Calculated properties

Calculations on Sr2(OH)2IBr (Cm) with r²SCAN yield a hole mass (along b) of 0.52 m_e and a hole mass (at 4° from a) of 15 m_e.

With r²SCAN, we obtain for SrPd2S3 (P41212) a hole mass (in the ab plane) of 1.6 m_e and a hole mass (along c) of 1.2 m_e.

With r²SCAN+rVV10, we obtain for palladium difluoride (P21/c, No. 14) a hole mass (at 7° from a) of 1.8 m_e, a hole mass (at 7° from the normal to the ab plane) of 3.5 m_e and a hole mass (along b) of 6.2 m_e.

Calculations on Tl2Cu3PdF12 (C2, No. 5) with r²SCAN yield a hole mass (along c) of 2.0 m_e.

With r²SCAN, we obtain for caesium uranate (I4/mmm, No. 139) a hole mass (in the ab plane) of 2.7 m_e and a hole mass (along c) of 1.4 m_e.

Calculations on CuMnBr3 (P21/m, No. 11) with r²SCAN+U+rVV10 yield a hole mass (along b) of 1.7 m_e.

With r²SCAN, we obtain for samsonite (Ag4MnSb2S6) a hole mass (at 3° from the normal to the ab plane) of 1.3 m_e, a hole mass (along b) of 3.1 m_e and a hole mass (at 3° from a) of 4.8 m_e.

Calculations on Tl3UNp2S6 (C2/m, No. 12) with r²SCAN+rVV10 yield a hole mass (along b) of 1.3 m_e, a hole mass (along a) of 1.4 m_e and a hole mass (normal to the ab plane) of 15 m_e.

With r²SCAN+rVV10, we obtain for ScVTe2O8 (P21/c, No. 14) a hole mass (at 9° from the normal to the bc plane) of 5.8 m_e, a hole mass (along b) of 8.8 m_e and a hole mass (at 9° from c) of 11 m_e.

With r²SCAN+rVV10, we obtain for CsRbZn2As2 (P-3m1, No. 164) a hole mass (in the ab plane) of 0.28 m_e and a hole mass (along c) of 7.8 m_e.

With r²SCAN, we obtain for RbCoScS3 (P21/m, No. 11) a hole mass (along b) of 0.50 m_e and a hole mass (along [101]) of 1.6 m_e.

Calculations on AgCdScBr6 (P-31c, No. 163) with r²SCAN+rVV10 yield a hole mass (in the ab plane) of 2.1 m_e and a hole mass (along c) of 1.6 m_e.